DFT results

Calculations on a (3 1 1)-oriented α-aluminum surface (8.5 Å film) with r²SCAN+D3(BJ) yield a calculated band gap of 0.00 eV. Experimentally, bulk Al (Fm-3m) has a band gap of 0 eV (a metal, no gap).
With LDA, we obtain for a (0 1 0)-oriented GaAlIn₃N₂As₃ surface (No. 8) (3.9 Å film) an electron affinity of 3.82 eV.
With r²SCAN, we obtain for B substituting for C (B_C) in otavite (cadmium carbonate) (12.5% B) a largest spin moment on one atom of 0.216 μB.
Calculations on a (1 0 0)-oriented Ga₂Sc₃N₅ surface (No. 12) (4.5 Å film) with GGA-PBEsol yield a work function of 3.71 eV.
Calculations on Zn₃Mg₂S₅ (No. 8) with GGA-PBEsol yield a lattice constant a of 6.691 Å, a lattice constant b of 3.863 Å and a lattice constant c of 16.02 Å.
Calculations on Nb substituting for Ti in HfZrTi2Si8 (Cm) (1 in 4) with MACE-MPA-0 (machine-learned potential) yield a substitution energy of 0.41 eV.
With LDA, we obtain for AuCs₃Ge₄ (No. 59) an energy of formation of -0.37 eV/atom.
With GGA-PBEsol, we obtain for GeSi₉ (No. 119) an elastic constant C13 of 60.64 GPa, an elastic constant C33 of 151.5 GPa, an elastic constant C44 of 72.79 GPa, a Poisson's ratio (Hill average) of 0.228 and a Vickers hardness (empirical estimate) of 9.182 GPa.